## (110) orthorhombic HfMnCuSe$_{4}$ surface in Imma, no. 74, Cu-terminated, with MnHfSe$_{4}$ beneath
r²SCAN results
work function Φ: 5.4 eV

## EuAu3(CN)6·3H2O in P63/mcm, (10-10) surface, ending in half a plane of Au over 2 H
r2SCAN+rVV10 results
work function Φ: 6.0 eV

## (001) L10 NiCo surface, Co-terminated, with Ni beneath
r²SCAN results
work function Φ: 4.5 eV

## PrCuAl3 (112) surface in I4mm, Al termination above PrAl2
r²SCAN results
work function Φ: 4.0 eV

## (0001) trigonal Al$_{2}$Ni$_{3}$Mn surface in P-3m1, no. 164, Ni-terminated, with Al beneath
r²SCAN results
work function Φ: 4.1 eV

## (0001) hexagonal Co$_{6}$ScGe$_{4}$ surface in P-6m2, no. 187, Co$_{3}$Ge$_{3}$-terminated, with ScCo$_{3}$Ge beneath
r²SCAN results
work function Φ: 4.7 eV

## (11-20) hexagonal Bi$_{2}$RhZr$_{6}$ surface in P-62m, no. 189, terminated by 2 Zr, with RhBi$_{2}$ beneath
r²SCAN results
work function Φ: 3.3 eV

## (010) orthorhombic MgNi$_{2}$O$_{5}$ surface in Cmcm, no. 63, MgO$_{2}$-terminated, with O beneath
r²SCAN results
work function Φ: 4.8 eV

## (001) tetragonal Sr$_{3}$Li$_{2}$ surface in P4$_{2}$/mnm, no. 136, terminated by half a plane of Sr, with Li beneath
r²SCAN results
work function Φ: 2.7 eV

## (100) tetragonal Ga$_{7}$MgLa$_{2}$ surface in P-4m2, no. 115, LaGa$_{4}$-terminated, with LaMgGa$_{3}$ beneath
r²SCAN results
work function Φ: 3.9 eV

## MgRh6Al5 in Immm, (001) surface, ending in Rh2Al2 over Rh2Al2
r²SCAN results
work function Φ: 4.8 eV

## (100) tetragonal Zn$_{4}$ZrSc$_{5}$ surface in P4/mmm, no. 123, terminated by ZrZn$_{3}$ (out of ZrZn$_{4}$), with 5 Sc beneath
r²SCAN results
work function Φ: 3.8 eV

## (111) cubic Al$_{16}$Ru$_{7}$Sc$_{6}$ surface in Fm-3m, no. 225, terminated by 3 Sc, with 3 Al beneath
r²SCAN results
work function Φ: 3.5 eV

## (331) cubic PdH surface in Fm-3m, no. 225, terminated by half a plane of H, with Pd beneath
r²SCAN results
work function Φ: 5.0 eV

## (0001) Cr$_{2}$GeC MAX phase surface in P6$_{3}$/mmc, no. 194, terminated by half a plane of Ge, with Cr beneath
r²SCAN results
work function Φ: 5.3 eV

## La4MgCo in F-43m, (111) surface, ending in 3 La over Mg3Co
r²SCAN results
work function Φ: 2.7 eV

## (111) cubic Zn$_{3}$Ti$_{3}$N surface in Fd-3m, no. 227, terminated by N (out of Zn$_{3}$N), with Zn beneath
r²SCAN results
work function Φ: 4.2 eV

## Ba3In2Al3 in P63/mmc, (10-11) surface, ending in BaAl over Ba
r²SCAN results
work function Φ: 2.0 eV

## BaZn2Sn2 in P4/nmm, (001) surface, ending in half a plane of Ba over Sn
r²SCAN results
work function Φ: 2.9 eV

## (001) orthorhombic GaZn$_{3}$Ti$_{4}$ surface in Pmmm, no. 47, TiZn-terminated, with TiZn and TiZn beneath
r²SCAN results
work function Φ: 4.0 eV

## (001) tetragonal RuV$_{2}$Ti$_{2}$ surface in I4/mmm, no. 139, Ti-terminated, with Ru beneath
r²SCAN results
work function Φ: 3.7 eV

## (100) orthorhombic Pd$_{2}$Ca$_{2}$Si surface in Fdd2, no. 43, Ca-terminated, with Pd beneath
r²SCAN results
work function Φ: 3.1 eV

## (001) tetragonal MnCu$_{3}$S$_{4}$ surface in I-42m, no. 121, terminated by half a plane of Cu, with 2 S beneath
r²SCAN results
work function Φ: 6.0 eV

## (10-10) hexagonal Ga$_{2}$FeSc$_{6}$ surface in P-62m, no. 189, Sc-terminated, with Ga beneath
r²SCAN results
work function Φ: 3.5 eV

## (100) tetragonal Hf$_{2}$Sc$_{3}$Si$_{4}$ surface in P4$_{1}$2$_{1}$2, no. 92, terminated by 2 Si, with Sc beneath
r²SCAN results
work function Φ: 4.0 eV

## (210) orthorhombic RuNbP surface in Pnma, no. 62, P-terminated, with Nb beneath
r²SCAN results
work function Φ: 4.4 eV

## Zr9Co7In14 in Fm-3m, (100) surface, ending in half a plane of In over Co
r²SCAN results
work function Φ: 4.3 eV

## (01-11) trigonal ZnMg$_{2}$Sb$_{2}$ surface in P3m1, no. 156, Sb-terminated, with Zn beneath
r²SCAN results
work function Φ: 4.8 eV

## NbIrGe in Pnma, (001) surface, ending in Nb over Ge
r²SCAN results
work function Φ: 4.5 eV

## (001) orthorhombic TlAuNa$_{4}$ surface in Fmmm, no. 69, Na-terminated, with 2 Au beneath
r²SCAN results
work function Φ: 2.5 eV

## SmCoGa5 in P4/mmm, (101) surface, ending in half a plane of Sm over Ga
r²SCAN results
work function Φ: 3.5 eV

## FeIr3 in I4/mmm, (001) surface, ending in FeIr over 2 Ir
r²SCAN results
work function Φ: 5.3 eV